First-principles data

crystal & symmetry & system & method & remark & result \\
\hline
CoNbTa & Imma, No. 74 & - & MACE-MPA-0 (machine-learned potential) & - & bulk modulus 203 GPa \\
Ag2Y3 & Cmmm, No. 65 & - & DFT-LDA & doubtful: it includes the strain energy of another functional's geometry & formation energy -0.2 eV/atom \\
WMoSiN & Pmm2 & - & optB88-vdW & - & density of states within about 0.2 eV of the Fermi level 0.415 states/eV per atom; mean Fermi velocity 3.750 10⁵ m/s \\
In4Al4SbAs7 & R3m & - & r2SCAN+rVV10 & doubtful: it includes the strain energy of another functional's geometry & formation energy -0.4 eV/atom \\
Mg6NbPb3V2 & C2/m, No. 12 & - & hybrid DFT (HSE06) & - & theoretical band gap 0.0 eV \\
Al2InPSb2 & Imm2, No. 44 & - & hybrid DFT (HSE06) & - & volume 28 Å³/atom \\
Ge3N2 & R-3m, No. 166 & - & DFT (PBEsol) & - & formation energy 0.4 eV/atom \\
S2Se4SnZr2 & P3m1, No. 156 & - & r2SCAN+D3(BJ)-ATM & - & formation energy -1.3 eV/atom \\
BaMgCu2P2 & P-3m1 & - & hybrid DFT (HSE06) & - & elastic constant C44 38.96 GPa; Poisson's ratio (Hill average) 0.270; longitudinal speed of sound in a polycrystal 5.002 km/s; transverse speed of sound in a polycrystal 2.807 km/s; elastic Debye temperature 349.6 K \\
Re3S6Te2W & P3m1, No. 156 & - & r2SCAN+rVV10 & - & net magnetic moment 0.1 μB/atom \\
Ir2TaTi5 & P-4m2, No. 115 & - & SevenNet-l3i5 (machine-learned potential) & - & volume 16 Å³/atom \\
Bi2CuO6Ru & R3, No. 146 & - & hybrid DFT (HSE06) & not the ground state; doubtful & volume 14 Å³/atom \\
ordered ZnS0.75Se0.25 & Pmn2_1, No. 31 & - & hybrid DFT (HSE06) & - & theoretical band gap 3.3 eV \\
BaCaCs2Se4Zn & Cm, No. 8 & - & AM05 & doubtful & hole mass (harmonic mean over directions) 1.221 m_e \\
RbClF6 & R-3m & - & TM & - & formation energy -1.3 eV/atom \\
NaCdPO4 (sodium cadmium phosphate) & I-4, No. 82 & - & mBJ & - & mean electron effective mass 0.68 m_e \\
Al2MnPb & I4/mmm, No. 139 & - & DFT-LDA & without LO-TO splitting & highest zone-center phonon frequency 252 cm-1 \\
Ag2GeHgTe4 & I-4, No. 82 & -0.75% biaxial strain in the (001) plane & DFT (r2SCAN) & without LO-TO splitting & highest zone-center phonon frequency 210 cm-1 \\
La3SnO & Pm-3m & +1.6% biaxial strain in the (001) plane & OFR2 & - & volume 26 Å³/atom \\
CaScSe2 & P4/mmm & - & DFT (r2SCAN) & - & density 4.409 g/cm³; mean distance to the nearest neighbour 2.838 Å; lattice constant a 4.014 Å; lattice constant c 5.679 Å; mean distance from the Sc site to its 6 nearest neighbours 2.839 Å \\
In5GaP4Sb2 & C222 & - & hybrid DFT (HSE06) & - & volume 28 Å³/atom \\
CeCoGe3 & I4mm, No. 107 & +1% uniaxial strain along [100] & DFT (PBEsol) & without LO-TO splitting & highest zone-center phonon frequency 315 cm-1 \\
Cu5Pt & P-62m, No. 189 & - & optB88-vdW & doubtful: it includes the strain energy of another functional's geometry & formation energy -0.1 eV/atom \\
LuO4Sb & C2/m, No. 12 & - & optB88-vdW & - & theoretical smallest direct gap 2.935 eV \\